First-principles data

With HSE, we obtain for cubic V2TiO4 (Fd-3m, cubic) a bulk modulus in HSE06 of 181 GPa, a shear modulus in HSE06 of 71 GPa and a Young's modulus in HSE06 of 188 GPa.